compound  symmetry  functional  net magnetic moment μ [μB/atom]
trigonal Al2CdLi2Te5  P3m1  HSEsol  0.0